## ErTcSi (Pnma)
DFT (r2SCAN) results
density: 9.18 g/cm³
energy above competing phases: 26 meV/atom
states at Fermi level: 0.41 per eV per atom

## HgF2 (P-3m1)
rev-vdW-DF2 results
density: 8.61 g/cm³
energy above competing phases: 73 meV/atom

## LuNiAs (F-43m)
DFT (r2SCAN) results
density: 9.70 g/cm³
cohesive energy: 4.97 eV/atom

## NpO3 (C2/m)
DFT (r2SCAN) results
density: 8.75 g/cm³
energy above competing phases: 109 meV/atom
cohesive energy: 6.08 eV/atom

## AcCoO3 (Pm-3m)
r²SCAN+U results
density: 9.18 g/cm³
energy above competing phases: 5 meV/atom

## ZnInGaO4 (R3m)
DFT (r2SCAN) results
density: 6.39 g/cm³
energy above competing phases: 22 meV/atom
cohesive energy: 4.46 eV/atom
experimental value: ZnInGaO4 (R-3m): density 6.1 g/cm³ (single crystal, epitaxial film, X-ray reflectivity)

## Ba3AlP3 (Cmce)
DFT (r2SCAN) results
density: 4.11 g/cm³
energy above competing phases: -38 meV/atom
cohesive energy: 4.08 eV/atom

## Ba3PH3 (R-3c)
DFT (r2SCAN) results
density: 4.04 g/cm³
cohesive energy: 3.10 eV/atom

## SrCdAs2O7 (P-1)
DFT (r2SCAN) results
density: 5.09 g/cm³
energy above competing phases: -17 meV/atom
cohesive energy: 4.46 eV/atom

## ThIr3B2 (P6/mmm)
r²SCAN+rVV10 results
density: 16.62 g/cm³
cohesive energy: 7.71 eV/atom
states at Fermi level: 0.30 per eV per atom

## Mo5AlSi9H (C2), spin polarisation off
DFT (r2SCAN) results
density: 6.14 g/cm³
cohesive energy: 5.13 eV/atom
states at Fermi level: 0.067 per eV per atom

## cubic Laves phase SrAl2
DFT-PBE results
density: 3.31 g/cm³
energy above competing phases: 7 meV/atom
cohesive energy: 3.08 eV/atom
states at Fermi level: 0.49 per eV per atom
experimental value: SrAl2 (orthorhombic, Imma): density 3.12 g/cm³

## LaRh3B2 (P6/mmm)
r²SCAN+rVV10 results
density: 9.60 g/cm³
energy above competing phases: 9 meV/atom
cohesive energy: 6.44 eV/atom
states at Fermi level: 0.48 per eV per atom

## Ni3Ga4 (Ia-3d)
DFT (r2SCAN) results
density: 8.29 g/cm³
energy above competing phases: 13 meV/atom
cohesive energy: 4.02 eV/atom
states at Fermi level: 0.39 per eV per atom

## MgCuAs (P4/nmm)
DFT (r2SCAN) results
density: 5.50 g/cm³
energy above competing phases: 22 meV/atom
cohesive energy: 3.25 eV/atom

## Mg3InP3 (P2_1/c)
DFT (r2SCAN) results
density: 2.87 g/cm³
cohesive energy: 3.16 eV/atom

## CaF2-type CoSi2
DFT-PBE results
density: 4.97 g/cm³
energy above competing phases: -65 meV/atom
cohesive energy: 5.18 eV/atom
states at Fermi level: 0.35 per eV per atom
experimental value: density 4.92 g/cm³ (CaF2 type), cohesive energy 4.931 eV per atom (latent heat of sublimation)

## GaAlS3 (C2/m)
r²SCAN+D4 results
density: 3.42 g/cm³
energy above competing phases: 28 meV/atom

## PbErBiO4 (P42/m)
DFT (r2SCAN) results
density: 8.01 g/cm³
energy above competing phases: 19 meV/atom

## MgHF (Pmn2_1)
r²SCAN+rVV10 results
density: 2.35 g/cm³
energy above competing phases: 21 meV/atom
cohesive energy: 3.73 eV/atom

## Sc2Hf9N12 (R-3m)
DFT (r2SCAN) results
density: 11.45 g/cm³
cohesive energy: 7.23 eV/atom
states at Fermi level: 0.214 per eV per atom

## K2ZnF4 (Fd-3m)
DFT (r2SCAN) results
density: 3.00 g/cm³
energy above competing phases: 118 meV/atom
cohesive energy: 3.71 eV/atom

## PdAl3 (Cmcm)
DFT (r2SCAN) results
density: 4.63 g/cm³
energy above competing phases: 23 meV/atom
cohesive energy: 4.20 eV/atom
states at Fermi level: 0.26 per eV per atom
experimental value: PdAl3 (phase not stated): density 4.583 g/cm³ (X-ray)

## NpCoSb2 (P4/nmm)
DFT (r2SCAN) results
density: 9.78 g/cm³
energy above competing phases: 1 meV/atom
cohesive energy: 4.07 eV/atom
states at Fermi level: 0.48 per eV per atom